Simulation summary

Compound  Space group  Method  Result
monoclinic Sr2LaIrO6  C2/m  r2SCAN  main component Vzz of the EFG tensor at Ir 26.3 ×10²¹ V/m²; quadrupole asymmetry parameter for iridium 0.01; absolute value of the nuclear quadrupole coupling constant of iridium 520 MHz; position of the highest-frequency peak in the iridium NQR spectrum 260 MHz
monoclinic NiIrBi6  C2/m  r2SCAN+rVV10  main component Vzz of the EFG tensor at Ir 2.54 ×10²¹ V/m²; quadrupole asymmetry parameter for iridium 0.98
tetragonal NbNiAuZn  P4mm  r2SCAN  main component Vzz of the EFG tensor at Au -3.30 ×10²¹ V/m²; quadrupole asymmetry parameter for gold 0.00; absolute value of the nuclear quadrupole coupling constant of gold 43.6 MHz; position of the highest-frequency peak in the gold NQR spectrum 21.8 MHz
trigonal HgInSeI  P3m1  r2SCAN+rVV10  main component Vzz of the EFG tensor at Hg -28.5 ×10²¹ V/m²; quadrupole asymmetry parameter for mercury 0.00; absolute value of the nuclear quadrupole coupling constant of mercury 267 MHz; position of the highest-frequency peak in the mercury NQR spectrum 133 MHz
AuTeBr7  P-1  r2SCAN+rVV10  main component Vzz of the EFG tensor at Au 4.31 ×10²¹ V/m²; quadrupole asymmetry parameter for gold 0.67; absolute value of the nuclear quadrupole coupling constant of gold 57.0 MHz; position of the highest-frequency peak in the gold NQR spectrum 30.6 MHz
tetragonal LaAu2Zn4  P42/mnm  r2SCAN  main component Vzz of the EFG tensor at Au 21.0 ×10²¹ V/m²; quadrupole asymmetry parameter for gold 0.26
hexagonal Sc2Ru3Ir  P63/mmc  r2SCAN  main component Vzz of the EFG tensor at Ru 1.63 ×10²¹ V/m²; quadrupole asymmetry parameter for ruthenium 0.36
tetragonal PdPtAgAl  P4mm  r2SCAN  main component Vzz of the EFG tensor at Pt 11.0 ×10²¹ V/m²; quadrupole asymmetry parameter for platinum 0.00
monoclinic La2Si  C2/m  r2SCAN  main component Vzz of the EFG tensor at Si 2.59 ×10²¹ V/m²; quadrupole asymmetry parameter for silicon 0.64
CuAu2F6  C2/c  r2SCAN  main component Vzz of the EFG tensor at Au -25.2 ×10²¹ V/m²; quadrupole asymmetry parameter for gold 0.76
monoclinic CsRbHg2Cl6  C2/c  r2SCAN+rVV10  main component Vzz of the EFG tensor at Rb -2.11 ×10²¹ V/m²
monoclinic RbOsOCl4  C2/m  r2SCAN+rVV10  main component Vzz of the EFG tensor at Os -37.8 ×10²¹ V/m²; quadrupole asymmetry parameter for osmium 0.22
monoclinic La8Ru3Ir  Cm  r2SCAN  main component Vzz of the EFG tensor at Ir 11.8 ×10²¹ V/m²; quadrupole asymmetry parameter for iridium 0.64; absolute value of the nuclear quadrupole coupling constant of iridium 234 MHz; position of the highest-frequency peak in the iridium NQR spectrum 125 MHz
monoclinic SrAuScS3  P21/m  r2SCAN  main component Vzz of the EFG tensor at Au 25.5 ×10²¹ V/m²; quadrupole asymmetry parameter for gold 0.35
Os2OBr8  C2/m  r2SCAN+rVV10  main component Vzz of the EFG tensor at Os 15.8 ×10²¹ V/m²; quadrupole asymmetry parameter for osmium 0.83; absolute value of the nuclear quadrupole coupling constant of osmium 328 MHz; position of the highest-frequency peak in the osmium NQR spectrum 182 MHz
Ag5AuSn  C2/c  r2SCAN  main component Vzz of the EFG tensor at Au 13.1 ×10²¹ V/m²; quadrupole asymmetry parameter for gold 0.74; absolute value of the nuclear quadrupole coupling constant of gold 173 MHz; position of the highest-frequency peak in the gold NQR spectrum 94.3 MHz
orthorhombic Rb2HgHCl5  Cmc21  r2SCAN+rVV10  main component Vzz of the EFG tensor at Hg -37.1 ×10²¹ V/m²; quadrupole asymmetry parameter for mercury 0.27; absolute value of the nuclear quadrupole coupling constant of mercury 347 MHz; position of the highest-frequency peak in the mercury NQR spectrum 176 MHz
monoclinic WRh4Ir2  C2/m  r2SCAN  main component Vzz of the EFG tensor at Ir 4.88 ×10²¹ V/m²; quadrupole asymmetry parameter for iridium 0.42; absolute value of the nuclear quadrupole coupling constant of iridium 96.3 MHz; position of the highest-frequency peak in the iridium NQR spectrum 49.5 MHz
hexagonal Li3Ir2H9  P63/mmc  r2SCAN  main component Vzz of the EFG tensor at Ir -21.9 ×10²¹ V/m²; quadrupole asymmetry parameter for iridium 0.00; absolute value of the nuclear quadrupole coupling constant of iridium 433 MHz; position of the highest-frequency peak in the iridium NQR spectrum 216 MHz
monoclinic Sr3Ir2Ga4  C2/m  r2SCAN  main component Vzz of the EFG tensor at Ir -8.65 ×10²¹ V/m²; quadrupole asymmetry parameter for iridium 0.92; absolute value of the nuclear quadrupole coupling constant of iridium 171 MHz; position of the highest-frequency peak in the iridium NQR spectrum 96.7 MHz
tetragonal Sr2CaLaIr  P4/mmm  r2SCAN  main component Vzz of the EFG tensor at Ir 20.6 ×10²¹ V/m²; quadrupole asymmetry parameter for iridium 0.00; absolute value of the nuclear quadrupole coupling constant of iridium 405 MHz; position of the highest-frequency peak in the iridium NQR spectrum 203 MHz
AuIrS2  R-3m  r2SCAN  main component Vzz of the EFG tensor at Au -49.3 ×10²¹ V/m²; quadrupole asymmetry parameter for gold 0.00; absolute value of the nuclear quadrupole coupling constant of gold 652 MHz; position of the highest-frequency peak in the gold NQR spectrum 326 MHz; main component Vzz of the EFG tensor at Ir 14.6 ×10²¹ V/m²; quadrupole asymmetry parameter for iridium 0.00
rhombohedral Ta2AuC  R-3m  r2SCAN  main component Vzz of the EFG tensor at Au -36.3 ×10²¹ V/m²; quadrupole asymmetry parameter for gold 0.00
tetragonal ScHf2Pt9  P4/mmm  r2SCAN  main component Vzz of the EFG tensor at Hf -0.81 ×10²¹ V/m²